Simulation summary

[HSE06 hybrid DFT] B11 TiAg, [110] axis strained uniaxially by +0.8%: N(E) within ~0.2 eV of EF = 0.303 states/eV per atom, mean Fermi velocity ⟨vF⟩ = 4.319 10⁵ m/s, energy difference ΔE with respect to the unstrained lattice = 0.064 meV atom⁻¹, uniaxial stress σ (positive in tension) = 0.339 GPa
[GGA-PBEsol] Tl2CuSbS4 in I-42m: N(E) within ~0.2 eV of EF = 0.298 states/eV per atom